Computed values

- PdSn (Pnma): r²SCAN lowest optical phonon at the zone centre (negative if imaginary) 63.64 cm⁻¹
- In₃GaN₃Sb (R3m): HSE energy of formation 0.16 eV per atom
- Au₂MgSiO₄ (C2/m): r²SCAN density 9.380 g/cm³, mean distance to the nearest neighbour 1.899 Å, lattice constant a 12.20 Å, lattice constant b 2.886 Å, lattice constant c 5.168 Å, β of the conventional cell 96.78 °
- AlB₄N₅ (Imm2), biaxially strained by +2% in the (001) plane: PET-OMat-S+D3(BJ) (machine-learned potential) volume 6.8 Å³ per atom
- Pd4Sn (P2/m): optB86b-vdW density of states within about 0.4 eV of the Fermi level 0.541 states/eV per atom
- KSbO₂ (C2/c): HSE volume 19.5 Å³ per atom
- MnGaAl (P42/mmc): r²SCAN (remark: doubtful; without LO-TO splitting) top optical phonon 375 cm⁻¹
- MgSiO3 post-perovskite (Cmcm): GGA-PBEsol energy of formation -2.70 eV per atom [lab value: MgSiO3 (I): formation enthalpy -1548.9 kJ/mol (298.15 K, HF solution calorimetry)]
- LaScIn₂O₆ (R-3): SevenNet-l3i5 (machine-learned potential) (remark: without LO-TO splitting) top optical phonon 554 cm⁻¹
- IrGe₂ (P6/mmm): HSE volume 15.9 Å³ per atom
- Zr₂Cu₃ (P4/nmm): r2SCAN+SOC volume 16.1 Å³ per atom
- Na₂ThSnS₄ (P2/m): r²SCAN (remark: without LO-TO splitting) top optical phonon 292 cm⁻¹